DFT results

Compound & Case & Method & Remark & Shortest Mo-Mo bond length at the adsorbate/surface interface [Å] & Shortest I–Mo bond length between adsorbate and surface [Å] & Largest Mo-I bond length inside the adsorbate [Å] \\
\hline
MoI4 adsorbed on Mo(110) precovered with 10.7 O per nm² & 1.12 nm² cell & rev-vdW-DF2 & the layer rearranges into a higher form than its reference, and a lower one may exist; it may split as it lands; the layer has a lower arrangement that the search missed & 2.63 & 2.90 & 2.83 \\